DFT results

non-crystalline HfO2 with an areal fluorine density of 6.7 atoms nm⁻², Mo(CO)6 adsorbed, 1.19 nm² supercell by transition-state theory on rev-vdW-DF2//r2SCAN+rVV10 (remark: not checked against measurements; includes a rearrangement of the surface; one patch of a glass that a learned potential made; the slab has a lower form) → activation energy of non-dissociative desorption at 250 °C (Arrhenius) 0.59 eV, log10 of the molecular desorption rate constant in s⁻¹ at 150 °C 10.6, log10 of the molecular desorption rate constant in s⁻¹ at 250 °C 11.9, log10 of the molecular desorption rate constant in s⁻¹ at 350 °C 12.8